First-principles data

r2SCAN run on trilithium tantalate(010) surface (C2/m, monoclinic), film thickness 6.1 Å finished: ionization potential (IP) = 7.07 eV
HSE06+D3 run on SnZrBr6 (C2/m, monoclinic), two-dimensional structure, 1 ML finished: ionization potential (IP) = 6.82 eV
HSE06 run on ordered In0.6Ga0.4As(100) surface (C2, monoclinic), film thickness 9.4 Å (remark: doubtful: the cells may differ in a second way, such as a distortion that only some of them made, so their differences needn't come from the stated change) finished: ionization potential (IP) = 5.22 eV
sX-LDA run on MgZn2S3(010) surface (Imm2, orthorhombic), film thickness 5.8 Å finished: ionization potential (IP) = 7.04 eV
HSE06 run on LiSrBi(100) surface (P4/nmm, tetragonal), film thickness 12.0 Å finished: ionization potential (IP) = 3.68 eV
LDA run on scandium oxide bromide (Pmmn, orthorhombic), two-dimensional structure, thickness of 2 layers finished: ionization potential (IP) = 7.42 eV
PBEsol+D3 run on CsHg2GaTe4(001) surface (I222, orthorhombic), film thickness 18.9 Å finished: ionization potential (IP) = 5.24 eV
PBEsol run on strontium metasilicate(010) surface (Pna21, orthorhombic), film thickness 5.6 Å finished: ionization potential (IP) = 5.33 eV
PBEsol+D3(BJ) run on Al3B2P4As (Cm), (010) surface, 7.1 Å film finished: ionization potential (IP) = 5.39 eV
HSEsol run on AlSCl, neutral antisite chlorine on the sulfur sublattice (ClS) in a sheet, 36 atoms per supercell (remark: doubtful: the step to a band edge, which was taken from another method's bands, may not hold here) finished: ionization potential (IP) = 4.28 eV
LDA run on ZrPt2S6 (C2/m, monoclinic), two-dimensional structure, 1 ML finished: ionization potential (IP) = 6.19 eV
rev-vdW-DF2 run on BaAl2S4 (P4/nbm), (100) surface, 3.8 Å film finished: ionization potential (IP) = 5.94 eV
HSE06 run on lithium gallium oxide(110) surface (I-42d, tetragonal), film thickness 4.7 Å finished: ionization potential (IP) = 6.90 eV
LDA run on BaSe3 (Cmcm), (001) surface, 5.8 Å film finished: ionization potential (IP) = 4.97 eV
HSE06 run on ZrF4 (P21/c), (001) surface, 7.7 Å film finished: ionization potential (IP) = 11.78 eV
HSE06 run on Ba3Se2Po(10-10) surface (P-3m1, trigonal), film thickness 16.4 Å finished: ionization potential (IP) = 4.31 eV